DFT results

ordered Si0.5Ge0.5 (space group C2/c, No. 15), 1 GPa | GFN1-xTB (tight binding) (remark: doubtful: the gap is so narrow that the bands may be inverted) | hole mass (harmonic mean over directions): 0.181 m_e
NbMo3S8 (space group Pmm2, No. 25) | r²SCAN+D3(BJ) | lattice constant a: 3.215 Å | lattice constant b: 12.16 Å | lattice constant c: 5.570 Å | density: 4.858 g/cm³ | mean distance to the nearest neighbour: 2.410 Å | shortest distance from Mo to its first shell of neighbours: 2.404 Å
rocksalt HfC | PBE | calculated band gap: 0.0 eV
YSc2N3 (space group C2/c, No. 15) | PBEsol | volume: 12 Å³ per atom